Simulation summary

* MgCdAt4 (P2221), (2,2) superlattice: r²SCAN cell volume per atom 46.2 Å³ per atom
* AgAuP2O4 (Pm), (1,1) superlattice: rev-vdW-DF2 (remark: doubtful) harmonic average of the effective mass of holes over crystal directions 0.243 mₑ
* Co2CuAl3 (Cmmm): r²SCAN theoretical bandgap 0.00 eV
* IrRhSi2 (Pmn21), (2,2) superlattice: SG4 cell volume per atom 13.7 Å³ per atom
* YbNiPtAs2 (P4/mmm), 2 + 2 superlattice: PBEsol (remark: doubtful: the average over energy may be far from the value at the Fermi level itself, and can even change the other way) D(E) averaged from about 0.4 eV below to about 0.4 eV above EF 2.076 states/eV per atom
* InCu (P63/mmc): PBEsol cell volume per atom 18.2 Å³ per atom
* Sc2AlGaN4 (Pm), 1 + 1 superlattice: RPA@r²SCAN (remark: doubtful: it includes the strain energy of another functional's geometry) ΔHf -1.37 eV per atom
* Mn5Fe (Cmmm): r²SCAN (remark: doubtful: the run may have ended in a false, metastable or unconverged electronic or spin state) cell volume per atom 13.0 Å³ per atom